Simulation summary

Al_6 on clean Si(100)-p(2×2) with buckled dimers, most stable configuration found, no reaction with the surface | HSE06+D3(BJ)//r2SCAN+rVV10 (remark: the same calculation in r2SCAN+rVV10 missed its lab check; the program warned about an electronic state; the flat form isn't level) | island binding energy per atom with respect to well-separated adatoms (> 0 if bound): 0.56 eV | per-atom atomisation energy of the adsorbed cluster into gas-phase atoms, leaving the clean slab: 3.70 eV | E_4 + E_2 − E<sub>N</sub> (adsorbed clusters, N the total number of atoms): -0.06 eV
6-atom Ir cluster on TiN(111) terminated by a complete O layer at the positions of the next N layer, most stable configuration found, no reaction with the surface | r2SCAN+rVV10 (remark: this method missed its lab check; rests on an intact structure that is metastable against reacting with the surface; an idealized termination) | island binding energy per atom with respect to well-separated adatoms (> 0 if bound): 3.00 eV | energy to remove one atom from the cluster as an isolated adatom: 4.37 eV | E_4 + E_2 − E<sub>N</sub> (adsorbed clusters, N the total number of atoms): 5.05 eV | E_3 + E_3 − E<sub>N</sub> (adsorbed clusters, N the total number of atoms): 5.18 eV
a 5-atom Al cluster on α-cristobalite SiO2(101) with 4.9 single silanols per nm², lowest form found, unreacted with the surface | rev-vdW-DF2 (remark: the same calculation in r2SCAN+rVV10 missed its lab check; rests on an intact structure that is metastable against reacting with the surface) | island binding energy per atom with respect to well-separated adatoms (> 0 if bound): 1.21 eV | formation energy per metal atom (reference: bulk metal): 1.44 eV | per-atom atomisation energy of the adsorbed cluster into gas-phase atoms, leaving the clean slab: 1.91 eV | E_3 + E_2 − E<sub>N</sub> (adsorbed clusters, N the total number of atoms): 2.46 eV